| compound | space group | functional | remark | result |
|---|---|---|---|---|
| C7H3F2N | P21/m | r²SCAN+D3(BJ) | - | calculated band gap 3.6 eV |
| AgIn | Pm-3m | PBEsol+D3(BJ) | doubtful: it includes the strain energy of another functional's geometry | formation energy 0.1 eV per atom |